[r2SCAN] Nb11Os [Immm], pressure: 6 GPa: longest Os–X distance (X = first-shell neighbor) = 2.790 Å, volume strain εV = -2.941 %
[r²SCAN+rVV10] OsTlOCl4 [C2/m], biaxially strained by +2% in the (100) plane: longest Os–X distance (X = first-shell neighbor) = 1.878 Å, perpendicular strain ε⊥ along the (100) normal = -1.926 %